## aqueous reaction in which H2O2 combined with HCl oxidizes the silicon–silicon bond of SiH(SiH3)2-SiH3 (a molecular model of silicon), 1 mol dm⁻³ preassociated etchant, 3 further water molecules treated explicitly, oxidation in one elementary step
r2SCAN-D4/SMD//B3LYP-D4 results
remark: this method missed its lab check; another saddle is lower in this method
log10(k_Eyring/s⁻¹) per bond at 25 °C with 1 mol/L pre-associated etchant: -4.0

## aqueous cleavage of the Sn-O bond of Sn(OH)3-OGa(OH)2(H2O) (a cluster model of an oxide of In, Ga, Zn or Sn, such as IGZO or ITO) by HF with H3O⁺, microsolvated by 3 additional H2O, c(preassociated etchant) = 1 mol/L, entering ligand first adds to the metal center
PBE0-D3(BJ)/SMD//B3LYP-D4 results
remark: this method missed its lab check; the change with temperature is unreliable; the metal has fewer neighbors than in many solids, so may react far more easily than its film; the metal may hold too few waters; ωB97M-V's barriers on metals are below measured ones; forms with a further bridge, which can be much lower, were left out
log10(k_Eyring/s⁻¹) per bond at 80 °C with 1 mol/L pre-associated etchant: 4.9

## aqueous reaction Zr(OSiH3)2(OH)-OSiH3 + F⁻ (Zr–O cleavage, Zr silicate cluster model), 3 extra explicit H2O, [etchant] = 1 M, incoming ligand coordinates to the metal first
LC-ωPBE-D3(BJ)/SMD//B3LYP-D4 results
remark: this method missed its lab check; the change with temperature is unreliable; the metal has fewer neighbors than in many solids, so may react far more easily than its film; the metal may hold too few waters; ωB97M-V's barriers on metals are below measured ones; forms with a further bridge, which can be much lower, were left out
log10 of the pseudo-first-order Eyring rate constant per bond in s⁻¹ at 80 °C and 1 mol/L etchant: 5.1

## cleavage of the Si–Cl bond in Si(SiH3)3–Cl (a cluster model of halogen-etched silicon) by H3PO4 in aqueous solution, 1 M etchant, 3 more waters treated explicitly, associative channel
PBE0-D3(BJ)/SMD//B3LYP-D4 results
remark: this method missed its lab check; the change with temperature is unreliable; rough, as its top isn't a saddle
log10 of the pseudo-first-order Eyring rate constant per bond in s⁻¹ at 80 °C and 1 mol/L etchant: 3.8
log10 of the pseudo-first-order Eyring rate constant per bond in s⁻¹ at 160 °C and 1 mol/L etchant: 3.4

## the aqueous cleavage of the Si-Ge bond of SiH2(GeH3)-GeH3 (a cluster model of SiGe) by HF2⁻, 4 further explicit waters, etchant at 1 mol/L, associative path
ωB97M-V/C-PCM//B3LYP-D4 results
remark: this method missed its lab check; the change with temperature is unreliable; ωB97M-V's barriers for Ge and SiGe are far above those from measured etch rates
log10 of the pseudo-first-order Eyring rate constant per bond in s⁻¹ at 80 °C and 1 mol/L etchant: -0.8

## aqueous oxidation of the Si(OH)-Si back bond at a corner site of an H-capped Si10 cluster modelling silicon (111), by H2O2 with NH3, nonconcerted oxidation, 3 additional explicit H₂O, 1 M preformed etchant complex
LC-ωPBE-D3(BJ)/SMD//B3LYP-D4 results
remark: this method missed its lab check; the change with temperature is unreliable; rough, as its top isn't a saddle
log10(k_Eyring/s⁻¹) per bond at 80 °C with 1 mol/L pre-associated etchant: -0.7

## B–O bond cleavage in B(OH)F-OSi(OH)3 (a borosilicate glass cluster model) by H2PO4⁻ in aqueous solution, 1 M etchant, 3 more waters treated explicitly, associative channel
r2SCAN-D4/SMD//B3LYP-D4 results
remark: this method missed its lab check; the change with temperature is unreliable
log10 of the pseudo-first-order Eyring rate constant per bond in s⁻¹ at 80 °C and 1 mol/L etchant: 7.2
log10 of the pseudo-first-order Eyring rate constant per bond in s⁻¹ at 160 °C and 1 mol/L etchant: 8.3

## antimony-doped silicon cluster model SiF3–SbH2 undergoing Si–Sb bond cleavage by OH⁻ (aq), 1 M etchant, 3 more waters treated explicitly, associative channel
PBE0-D3(BJ)/SMD//B3LYP-D4 results
remark: this method missed its lab check; the change with temperature is unreliable
log10 of the pseudo-first-order Eyring rate constant per bond in s⁻¹ at 80 °C and 1 mol/L etchant: 6.1

## aqueous Si–Si bond cleavage in SiHF2-SiH3 (a cluster model of silicon) by H2O with the assistance of H3PO4, 1 M etchant, 3 more waters treated explicitly, associative channel
LC-ωPBE-D3(BJ)/SMD//B3LYP-D4 results
remark: this method missed its lab check; the change with temperature is unreliable
log10 of the pseudo-first-order Eyring rate constant per bond in s⁻¹ at 80 °C and 1 mol/L etchant: -5.2
log10 of the pseudo-first-order Eyring rate constant per bond in s⁻¹ at 160 °C and 1 mol/L etchant: -3.7

## Si–Cl bond scission by OH⁻(aq) in the Si(SiH3)3–Cl cluster representing a halogen-etched Si surface, direct reaction in 1 M etchant without forming an adduct, 3 extra explicit solvent waters
PBE0-D3(BJ)/SMD//B3LYP-D4 results
remark: this method missed its lab check; the change with temperature is unreliable
log10 of the pseudo-first-order Eyring rate constant per bond in s⁻¹ at 80 °C and 1 mol/L etchant: 5.6

## aqueous cleavage of the Si-Si bond of SiF2-Si on an edge of a ten-atom cage cut from silicon and capped with H, as on a (100) face (a cluster model of silicon) by acid hydrolysis with H3O⁺, 1 M etchant, 3 more waters treated explicitly, associative channel
ωB97M-V/C-PCM//B3LYP-D4 results
remark: this method missed its lab check; the change with temperature is unreliable; rough, as its top isn't a saddle; probably too high, as the hydronium must stay beside the bond
log10 of the pseudo-first-order Eyring rate constant per bond in s⁻¹ at 80 °C and 1 mol/L etchant: -13.3
log10 of the pseudo-first-order Eyring rate constant per bond in s⁻¹ at 160 °C and 1 mol/L etchant: -10.5

## HF2⁻-induced splitting of the Si–N bond of the water-solvated silicon nitride cluster Si(NH2)2(OH)-NHSiH3, 1 M etchant, 2 more waters treated explicitly, associative channel
ωB97M-V/C-PCM//B3LYP-D4 results
remark: this method missed its lab check; the change with temperature is unreliable; probably overstates the barrier, as another protonated group would leave first; ωB97M-V's Si-N barriers are far below those from measured etch rates
log10 of the pseudo-first-order Eyring rate constant per bond in s⁻¹ at 80 °C and 1 mol/L etchant: 2.9

## HF2⁻-induced splitting of the Si–N bond of the water-solvated silicon nitride cluster Si(NH2)3-NH2, 1 M etchant, 2 more waters treated explicitly, associative channel
ωB97M-V/C-PCM//B3LYP-D4 results
remark: this method missed its lab check; the change with temperature is unreliable; ωB97M-V's Si-N barriers are far below those from measured etch rates
log10 of the pseudo-first-order Eyring rate constant per bond in s⁻¹ at 80 °C and 1 mol/L etchant: 3.4

## aqueous Si-O bond cleavage of Si(OH)F2-OH by HF plus HCl, explicit solvation by 3 extra waters, 1 molar etchant in preassociated form, associative channel
DLPNO-CCSD(T)/CBS//B3LYP-D4 plus ωB97M-V/SMD solvation results
remark: this method missed its lab check; the change with temperature is unreliable
log10(k_Eyring/s⁻¹) per bond at 80 °C with 1 mol/L pre-associated etchant: 5.0

## oxidative attack of H2O2 on the Si–Si bond of Si(SiH3)(OH)2–SiH3 (a cluster representing silicon) in water, 1 extra explicit H2O, etchant concentration 1 mol/L, multi-step oxidative route
LC-ωPBE-D3(BJ)/SMD//B3LYP-D4 results
remark: this method missed its lab check; the change with temperature is unreliable
log10 of the pseudo-first-order Eyring rate constant per bond in s⁻¹ at 80 °C and 1 mol/L etchant: -5.4

## Si–Si bond of the Si cluster SiH(SiH3)F–SiH3 oxidized by aqueous H2O2 in the presence of F⁻, nonconcerted oxidation, 3 additional explicit H₂O, 1 M preformed etchant complex
PBE0-D3(BJ)/SMD//B3LYP-D4 results
remark: this method missed its lab check; the change with temperature is unreliable
log10(k_Eyring/s⁻¹) per bond at 80 °C with 1 mol/L pre-associated etchant: 5.7

## Ge-Si bond breaking by H2O, with assistance from H3PO4, in the water-solvated GeH(SiH3)(OH)-SiH3 cluster model of SiGe, direct reaction in 1 M etchant without forming an adduct, 3 extra explicit solvent waters
ωB97M-V/C-PCM//B3LYP-D4 results
remark: this method missed its lab check; the change with temperature is unreliable; ωB97M-V's barriers for Ge and SiGe are far above those from measured etch rates
log10 of the pseudo-first-order Eyring rate constant per bond in s⁻¹ at 80 °C and 1 mol/L etchant: -14.8
log10 of the pseudo-first-order Eyring rate constant per bond in s⁻¹ at 160 °C and 1 mol/L etchant: -11.5

## solution-phase (water) cleavage of Si-H in cluster SiH2(GeH3)-H representing SiGe, by H2O aided by NH3, 1 M etchant, 3 more waters treated explicitly, associative channel
ωB97M-V/C-PCM//B3LYP-D4 results
remark: this method missed its lab check; the change with temperature is unreliable
log10 of the pseudo-first-order Eyring rate constant per bond in s⁻¹ at 80 °C and 1 mol/L etchant: -3.5

## Si–O scission (cluster: Si(CH3)(OH)2-OSi(OH)3, model for: low-k OSG, etchant: aq. HF2⁻), 1 M etchant, 3 more waters treated explicitly, associative channel
ωB97M-V/SMD//B3LYP-D4 results
remark: this method missed its lab check
log10 of the pseudo-first-order Eyring rate constant per bond in s⁻¹ at 25 °C and 1 mol/L etchant: 4.4

## Si–H bond oxidation in SiF3-H by aqueous H2SO5, nonconcerted oxidation, 3 additional explicit H₂O, 1 M preformed etchant complex
r2SCAN-D4/SMD//B3LYP-D4 results
remark: this method missed its lab check; the change with temperature is unreliable
log10(k_Eyring/s⁻¹) per bond at 80 °C with 1 mol/L pre-associated etchant: 4.0
log10(k_Eyring/s⁻¹) per bond at 130 °C with 1 mol/L pre-associated etchant: 4.0

## aqueous-phase scission of the germanium–oxygen bond in Ge(OH)3-OGe(OH)3 (a molecular model for GeO2) by the OH⁻ ion, 1 M etchant, 4 more waters treated explicitly, associative channel
ωB97M-V/C-PCM//B3LYP-D4 results
remark: this method missed its lab check; the change with temperature is unreliable
log10 of the pseudo-first-order Eyring rate constant per bond in s⁻¹ at 80 °C and 1 mol/L etchant: 7.8

## Ge–Si oxidation by H2O2(aq) in SiGe modeled as the Ge(SiH3)(OH)2-SiH3 cluster, reactants plus 6 explicit H2O, etchant conc. 1 M, multistep oxidative route
ωB97M-V/SMD//B3LYP-D4 results
remark: this method missed its lab check; the change with temperature is unreliable; ωB97M-V's barriers for Ge and SiGe are far above those from measured etch rates
log10 of the pseudo-first-order Eyring rate constant per bond in s⁻¹ at 80 °C and 1 mol/L etchant: -0.9

## Si–N bond cleavage by F⁻ in the silicon nitride cluster model SiF3-N(SiH3)2 in aqueous solution, 1 M etchant, 2 more waters treated explicitly, associative channel
PBE0-D3(BJ)/SMD//B3LYP-D4 results
remark: this method missed its lab check; the change with temperature is unreliable; ωB97M-V's Si-N barriers are far below those from measured etch rates
log10 of the pseudo-first-order Eyring rate constant per bond in s⁻¹ at 80 °C and 1 mol/L etchant: 4.9

## aqueous scission of the Si-Si bond in SiF2-Si by HF together with H3O⁺ on the edge of a 10-atom silicon cage terminated with H, a cluster model of Si (100), explicit solvation by 3 extra waters, 1 molar etchant in preassociated form, associative channel
LC-ωPBE-D3(BJ)/SMD//B3LYP-D4 results
remark: this method missed its lab check; the change with temperature is unreliable; B3LYP-D4 and ωB97M-V disagree, so the saddle may be misplaced
log10(k_Eyring/s⁻¹) per bond at 80 °C with 1 mol/L pre-associated etchant: -6.6